Simulation summary

Calculations on beta-RuP4 (P-1) with DFT-r2SCAN yield a static εr of 19.0.
Calculations on Ga2GeO4 (Ama2) with DFT-r2SCAN yield a static εr of 9.1.
With DFT-r2SCAN, we obtain for ilmenite-type zinc metasilicate a static εr of 12.5.
Calculations on BaCaNiF6 (P-31c) with r²SCAN+U and HSE06 yield a static εr of 9.8.
Calculations on TbFe3(BO3)4 (R32) with r²SCAN+U and HSE06 yield a static εr of 15.4.
Calculations on cadmium germanium nitride (I-42d) with DFT-r2SCAN yield a static εr of 11.7.
Calculations on MnTe6O13 (R-3) with r²SCAN+U and HSE06 yield a static εr of 25.4.
Calculations on Rb2Zr3OF12 (R-3m) with DFT-r2SCAN yield a static εr of 10.0.
Calculations on CdCl2-type manganous chloride with r²SCAN+U+rVV10 and HSE06 yield a static εr of 6.5.
With r²SCAN and PBEsol, we obtain for GdBi2O4Cl (P4/mmm) a static εr of 26.8.